Calculated properties

delafossite RhPdO2, (10-10) facet, 5.2 Å slab by DFT-PBEsol → surface energy γ 1.7 J m-2
Ca2Cu3ZnGa4 in P-4m2, neutral gallium-on-copper antisite defect (Ga_Cu) (4-fold site), 30-atom host supercell, chemical potentials taken from the elemental phases by DFT-PBEsol → formation enthalpy -0.5 eV
ZrPdIn5 in P4/mmm, neutral In interstitial, 28-atom cell, from the pure elements by AM05 (remark: doubtful: it includes the strain energy of another functional's geometry) → formation enthalpy 1.6 eV
CaAg2Si2 in Fmmm by DFT-HSE06 → computed electronic band gap 0.0 eV
V9Mo in C2/m, (110) facet, 8.0 Å slab by DFT-r2SCAN → D(E) averaged from about 0.2 eV below to about 0.2 eV above EF 1.379 states/eV per atom
YAgZrS4 in Imma, chlorine dopant on a sulfur site (Cl_S) (next to 1 Ag, 2 Y and 1 Zr), 1 in every 16 substituted by r2SCAN+D3(BJ)-ATM → ΔE_sub -0.3 eV
Co4Pd3 in Immm, (100) facet, 5.2 Å slab by PET-OMat-S (machine-learned potential) → surface energy γ 1.8 J m-2
Sc2TiZnN in P4/mmm by DFT-HSE06 → D(E) averaged from about 0.4 eV below to about 0.4 eV above EF 0.336 states/eV per atom
SrMg6Zn4 in P-6m2, Al substituting for Mg (12-fold site), 1 in 18 by HSE03 → D(E) averaged from about 0.4 eV below to about 0.4 eV above EF 0.335 states/eV per atom
HfCo2NiSi5 in P3m1 by DFT-r2SCAN → D(E) averaged from about 0.4 eV below to about 0.4 eV above EF 0.352 states/eV per atom
Zr2Co2Al in P4/mbm, neutral cobalt-on-aluminum antisite defect (Co_Al), cell size N_atoms = 30 by DFT-HSE06 → D(E) averaged from about 0.4 eV below to about 0.4 eV above EF 0.435 states/eV per atom, spin polarization near EF 19.15 %, total magnetization of the cell 12.1 μ_B, highest spin moment of any atom 1.944 μ_B
EuMg2Sb2 in P-3m1, As substituting for Sb, 8.33% As by DFT-r2SCAN → D(E) averaged from about 0.4 eV below to about 0.4 eV above EF 1.232 states/eV per atom, spin polarization near EF 98.18 %, total magnetization of the cell 42 μ_B, highest spin moment of any atom 6.562 μ_B
Pt5S3Se6Te in P3m1, neutral missing selenium atom (V_Se) (site 5 of 6), cell size N_atoms = 45 by rVV10 → D(E) averaged from about 0.4 eV below to about 0.4 eV above EF 0.337 states/eV per atom
RbCr5S8 in C2/m by SOGGA11 (remark: doubtful: it includes the strain energy of another functional's geometry) → formation energy -0.7 eV per atom
CsNaPtAs2 in Cmcm, (100) surface, 6.8 Å film by PET-OMat-S+D3(BJ) (machine-learned potential) → surface energy γ 0.4 J m-2
Sc3InGaN5 in R3m, cadmium dopant on an indium site (Cd_In), 1 in every 4 substituted by DFT-r2SCAN → unit-cell edge length a 3.177 Å, c-axis lattice parameter 38.66 Å, average distance from the dopant site to its 6 nearest neighbors 2.368 Å, relative change in volume per atom 0.357 %
hcp Ag in P63/mmc by rev-vdW-DF2 → D(E) averaged from about 0.4 eV below to about 0.4 eV above EF 0.282 states/eV per atom
V2Ti2MoC5 in R3m, neutral titanium-on-vanadium antisite defect (Ti_V) (site 2 of 2), cell size N_atoms = 40 by DFT-PBEsol (remark: doubtful: the cells may differ in a second way, such as a distortion that only some of them made, so their differences needn't come from the stated change) → D(E) averaged from about 0.4 eV below to about 0.4 eV above EF 0.382 states/eV per atom
Rb4MnBr6 in R-3c, neutral missing rubidium atom (V_Rb) (8-fold site), cell size N_atoms = 44 by HSE06+SOC → computed max. energy gap near EF 4.176 eV, computed HOMO-LUMO energy gap ΔEHL 0.084 eV, total magnetization of the cell 19.02 μ_B, highest spin moment of any atom 4.564 μ_B, magnitude of the largest atomic orbital magnetic moment 0.013 μ_B
YSn in P21/m by DFT-PBEsol → computed electronic band gap 0.0 eV
B11 TiAu in P4/nmm, Pd substituting for Ti, 1 in 16 by BEEF-vdW (remark: doubtful: it includes the strain energy of another functional's geometry) → ΔE_sub 0.8 eV
MgTi2Nb in P4/mmm by DFT-r2SCAN → formation energy 0.1 eV per atom
LaRhGe2 in Cmcm, (001) surface, 6.5 Å film by DFT-PBEsol → D(E) averaged from about 0.2 eV below to about 0.2 eV above EF 0.591 states/eV per atom
Ta8Au in I4/mmm, (110) facet, 13.6 Å slab by EAM (force field) → surface energy γ 2.1 J m-2